Crystal  Symmetry  Theory  Result
Mn3B7O13Br  F-43c  r2SCAN+U  Mn 3d PDOS per atom integrated over occupied states 5.2; normalized first moment of the occupied Mn 3d projected density of states about the VBM -2.57 eV; B 2p PDOS per atom integrated over occupied states 1.1; normalized first moment of the occupied B 2p projected density of states about the VBM -6.87 eV; O 2p PDOS per atom integrated over occupied states 5.0; normalized first moment of the occupied O 2p projected density of states about the VBM -4.66 eV
CsRbPo5  #8  r2SCAN+rVV10  volume 43 Å³/atom